{"formula": "hexagonal ordered Mo0.5W0.5N (11-20) surface", "sg": "P-6m2, no. 187", "case": "5.7 Å film", "xc": "PBEsol", "WF [eV]": 4.48}
{"formula": "B20 RuGe", "sg": "P213", "case": "(001) surface, 9.8 Å film", "xc": "LDA", "WF [eV]": 4.89}
{"formula": "VW3", "sg": "Cmmm", "case": "(010) surface, 4.4 Å film", "xc": "r2SCAN", "WF [eV]": 4.69}
{"formula": "RhCo", "sg": "R-3m", "case": "(11-20) surface, 7.9 Å film", "xc": "PBEsol", "WF [eV]": 4.49}